Formula & Space group & Method & Average of the 8 shortest interatomic distances from the Pd site [Å] \\
\hline
PtPdGeSi & P21/m & DFT (PBE) & 2.662 \\